DFT results

According to DFT (PBEsol), the (100) surface of RuRh2Pt [I4/mmm] (9.5 Å film) has a work function Φ of 5.3 eV. At the r2SCAN meta-GGA level, the (11-20) surface of HCoO2 [R-3m] (11.4 Å film) shows a surface energy of 1.8 J/m^2. At the DFT (PBEsol) level, the (100) surface of BiPdCa [Pnma, No. 62] (film thickness 7.4 Å) shows a work function Φ of 3.9 eV. At the rVV10 level, a neutral Te vacancy (next to 3 Bi) in Ge2Bi2STe4 [R3m] (36-atom cell, from the pure elements) shows a ΔE_f of 1.3 eV. According to r2SCAN+D3(BJ), ZnSeO3 [Pnma] has a calculated widest band gap in the vicinity of the Fermi level of 4.215 eV and a calculated energy gap between occupied and unoccupied states of 4.215 eV. At the HISS level, the (11-20) surface of CaBi2O6 [P-31m] (5.5 Å film) shows a calculated E_gap of 3.2 eV. According to EAM (force field), PtTi4Zr [Cmmm, No. 65] (remark: doubtful: it relaxed to a cell whose proportions differ from the given one's by over 8%) has a cell volume per atom of 18 Å3/atom. At the r2SCAN+D3(BJ)-ATM level, a neutral Ta monovacancy (site 2 of 2) in ordered Ta0.5Nb0.5P [C2, No. 5] (36-atom simulation cell) shows a calculated energy gap between occupied and unoccupied states of 0.000 eV. According to SevenNet-l3i5 (machine-learned potential), Au2NaK2CsAs2 [Pm, No. 6] (remark: doubtful: it relaxed to a cell whose proportions differ from the given one's by over 8%) has a transverse elastic wave velocity in the polycrystal of 0.934 km s⁻¹ and an elastic-constant Debye temperature T_D of 99.32 K. According to SevenNet-0 (machine-learned potential), YbPd5 [P6/mmm] has a cell volume per atom of 18 Å3/atom. At the r2SCAN+D3(BJ) level, the (010) surface of AuLaS2 [C2/m, No. 12] (film thickness 4.6 Å) shows an electron affinity of 3.2 eV. According to DFT (PBEsol), IrCo5Ti6 [Immm, No. 71] has a net magnetization of 0.4 μB per atom. According to DFT (PBEsol), Rb2NaRhCl6 [P-3m1] has a m_h* (harmonic average over directions) of 3.335 m_e, a Hill-averaged shear modulus G_H of 6.78 GPa, a Young's modulus (Voigt–Reuss–Hill average) of 16.88 GPa, a C11 of 27.25 GPa and a C12 of 8.09 GPa. According to DFT (PBEsol), a (010)-cut slab of AgAu5Sc6 (t_film ≈ 7 Å, surface ∥ parent {110}_cubic, outermost Au → Pd) has a work function Φ of 3.5 eV. According to HSE12s, Ba2GeO2Te2 [P21/m, No. 11] has a calculated min. direct gap of 1.481 eV. According to HSE06 hybrid DFT, the (010) surface of Ni2PtFe4Mn [Cm, No. 8] (film thickness 4.1 Å) (remark: doubtful: it includes the strain energy of another functional's geometry) has a surface energy of 1.7 J/m^2.